Simulation summary

Crystal  Symmetry  System  Method  Ionisation energy [eV]
NbVO5  P21/m  (010) surface, 7.4 Å film  DFT (r2SCAN)  7.2
MgPdF6  R-3  (10-10) surface, 4.3 Å film  DFT (PBEsol)  8.5
tetragonal Si₇C (100)  I4̄2m, tetragonal  5.2 Å film  r2SCAN+rVV10  4.5
tetragonal silver thiogallate (110)  -  8.0 Å film  HSE06@PBE  6.8
BaSrZn2SiSn  P3m1  (11-20) surface, 8.9 Å film  DFT (PBEsol)  3.4
monoclinic ZrSn₂S₂Se₄  C2/m, monoclinic  sheet, 1 layer  rVV10  6.0
tetragonal aluminum molybdenum oxide (Al₂MoO₆)  P4₂/mnm, tetragonal  (001)-oriented surface, 12.9 Å film  DFT (PBEsol)  5.2
rhombohedral CaPS₃  R3̄, rhombohedral  sheet, 3 layers  HSE06+D3  7.5
tetragonal BPSe₄ (100)  I4̄, tetragonal  5.6 Å film  WC  5.5
ThSe2Cl2  C2/m  sheet, 1 layer  r2SCAN+D3(BJ)  6.2
monoclinic Ca₂Ta₂O₇ (calcium pyrotantalate)  C2/m, monoclinic  (110)-oriented surface, 5.4 Å film  DFT (PBEsol)  6.8
hexagonal copper zinc arsenide (CuZnAs)  P6₃mc, hexagonal  (112̄0)-oriented surface, 4.1 Å film  r2SCAN+SOC  5.9